evGW0@PBEsol run on α-MgCl2 (space group R-3m), sheet, 2 layers (remark: doubtful) finished: calculated band gap = 9.23 eV; vs observed: bulk MgCl2 (R-3m): band gap 9.2 eV
LDA run on orthorhombic Al1 Mg1 Pt1 (space group Pnma, orthorhombic), neutral Mg vacancy defect (VMg), 24-atom cell, chemical potentials of the pure elements (remark: doubtful: it includes the strain energy of another functional's geometry) finished: formation energy = 2.46 eV